Simulation summary

| Compound | Space group | System | Theory | Result |
|---|---|---|---|---|
| orthorhombic Ba6GeO2Si | Imm2 | pressure: 2 GPa | SevenNet-l3i5 (machine-learned potential) | volume per atom 31 Å^3/atom |
| monoclinic AgInO8S2 | C2/m | - | mBEEF | calculated minimum direct band gap 3.353 eV |
| Ta3Ru | Pm-3n | - | rev-vdW-DF2 | N(E) within ~0.2 eV of EF 0.613 states/eV per atom; relative energy E_rel (reference: P4/mmm structure) 19.10 meV atom⁻¹ |
| orthorhombic CuSn4 | Ccce | -2% axial strain in the [010] direction | PBEsol | a 6.325 Å; length of lattice vector b 11.58 Å; length of lattice vector c 6.322 Å; theoretical density 7.721 g/cm³; average nearest-neighbor distance 2.746 Å; shortest center-to-vertex distance in the Cu coordination polyhedron 2.746 Å |
| Cr3PtN | Pm-3m | - | PET-OMat-S (machine-learned potential) | volume per atom 12 Å^3/atom |
| rhombohedral Sr4Te3 | R-3m | pressure: 1.5 GPa | r2SCAN-L | volume per atom 39 Å^3/atom |
| cubic AuCu4Er | F-43m | - | WC | N(E) within ~0.2 eV of EF 3.211 states/eV per atom; spin polarization ratio near the Fermi energy -81.08 %; maximum local spin moment 2.541 μB |
| trigonal Ga3In3S3SeTe2 | P31m | - | HSE06+D3(BJ) | effective mass of electrons 0.16 m_e |